Task: estimate the TASK result for the (11-20) surface of Ag3Al4 intermetallic (R-3m) (5.9 Å film) (remark: doubtful: the cells may differ in a second way, such as a distortion that only some of them made, so their differences needn't come from the stated change).
Answer: electronic DOS in a window of about ±0.2 eV centered on the Fermi energy 0.205 states/eV per atom